Computed values

substrate-free Hf$_{0.5}$Zr$_{0.5}$O$_2$ film 6 cation layers thick, cut parallel to the (010) plane of the monoclinic P21/c crystal, Hf and Zr in alternate planes, with 2 × (O replaced by 2 F) on each face per 27 Å² cell by r²SCAN+rVV10 (remark: not checked against measurements) -> spacing between cation layers 1 and 2 (counted from the face with the higher vacuum level) 2.623 Å, spacing between cation layers 2 and 3 (counted from the face with the higher vacuum level) 2.605 Å, spacing between cation layers 3 and 4 (counted from the face with the higher vacuum level) 2.604 Å, spacing between cation layers 4 and 5 (counted from the face with the higher vacuum level) 2.603 Å, spacing between cation layers 5 and 6 (counted from the face with the higher vacuum level) 2.616 Å
($\bar{1}$11)-oriented monoclinic HfO$_2$ with a hydroxylated surface holding 2.3 terminal OH, 2.3 bridged OH and 2.3 H$_2$O per square nanometre, surface Hf atom (bonded to 6 O; 2.3 Å below the adsorbate-free surface's top heavy atom) beside intact adsorbed Hf(NMe2)4, coverage 0.76 per nm² by r²SCAN on r²SCAN+rVV10 geometries (remark: at best metastable, as a reacted form is lower; a bond of the surface opens) -> Bader charge of Hf (ground state) 2.62 e, Bader charge of Hf (with the core hole, counting its charge) 2.74 e
pristine Ru(0001), band of the antisymmetric deformation of CH3 bonded to C (mixed with the bend of CH bonded to two C and Ru; the highest in wavenumber of 3 such; 7 modes per cell) at the reacting site after the step Cu(acac)2 → Cu(acac)* + acac*, 1.0 nm² cell by r²SCAN+rVV10 (remark: such values missed their lab check in r2SCAN+rVV10; the product may have lower forms) -> harmonic wavenumber of the band's lowest mode 1429 cm-1, harmonic wavenumber of the band's highest mode 1502 cm-1
ZrSSe (S-Zr-Se from the bottom) on SnSe$_2$ bilayer with both layers on AbC sites, sites lettered from the bottom, anions in capitals, strained to a common lattice by r²SCAN+rVV10 (remark: not checked against measurements) -> interlayer spacing between the facing atomic planes 3.090 Å, electrostatic potential step (vacuum above minus below) -69.0 mV, interlayer shear mode of rigid layers 15.4 cm-1, interlayer breathing mode of rigid layers 30.6 cm-1, electron transfer from the lower layer to the upper -0.56 ×10¹² cm⁻²